[HSE06 (relaxed in HSE06)] a-In-Si-O (In:Si = 14:1) containing an H_i defect, 152-atom sample no. 2 (remark: a learned potential made the glass; not checked against measurements; the RPA puts such levels lower in energy): transition level below conduction band (+1/-1, between each charge's most stable site, counting only the hydride at -1) = -1.28 eV, transition level below conduction band (+1/-1, between each charge's most stable site) = -0.79 eV
[DD-RSH-CAM] B-Nb2O5, C at an interstitial site (remark: a lower state may be missing; this method missed its lab check): transition level below conduction band (+4/+3) = 0.97 eV, transition level below conduction band (+3/0) = 0.58 eV